Calculated properties

At the PBEsol level, the (311) surface of ZrCu4Ag (F-43m) shows a surface energy of 1.9 J/m2.